* CsScPt3 [P-3m1]: r2SCAN+rVV10 net magnetization 0.00 μ_B/atom
* Nb<sub>6</sub>O [C2/m, #12]: PBEsol net magnetization 0.00 μ_B/atom
* hexagonal Co2Ge [P63/mmc]: r2SCAN net magnetization 0.00 μ_B/atom
* AgVO<sub>4</sub> [P-1, #2]: r2SCAN+U net magnetization 0.00 μ_B/atom
* LaGeSbO6 [P312]: HSE06 net magnetization 0.00 μ_B/atom
* Mn<sub>2</sub>GeTe [Ima2, #46]: r2SCAN net magnetization 0.00 μ_B/atom
* MnRu<sub>2</sub>Ga<sub>3</sub> [P4/mmm, #123]: r2SCAN net magnetization 0.00 μ_B/atom
* CsPd<sub>2</sub>AlGe [P4/nmm, #129]: r2SCAN+rVV10 net magnetization 0.00 μ_B/atom
* PtSnGe [P2<sub>1</sub>, #4]: r2SCAN net magnetization 0.00 μ_B/atom
* Ba2Pd6Si [Fm-3m]: r2SCAN net magnetization 0.00 μ_B/atom
* chalcopyrite InAlAs<sub>2</sub>: HSE06 net magnetization 0.00 μ_B/atom
* AcSnGe [Cmmm, #65]: r2SCAN net magnetization 0.00 μ_B/atom
* LiP<sub>3</sub>H<sub>2</sub> [Cc, #9]: HSEsol net magnetization 0.00 μ_B/atom
* MnFeCo [P2<sub>1</sub>/m, #11]: r2SCAN net magnetization 2.70 μ_B/atom
* CsHf<sub>12</sub>Sb<sub>6</sub>P<sub>6</sub>Te<sub>3</sub> [P31m, #157]: r2SCAN+rVV10 net magnetization 0.00 μ_B/atom
* Sc3ZrP4 [Pm-3m]: r2SCAN net magnetization 0.00 μ_B/atom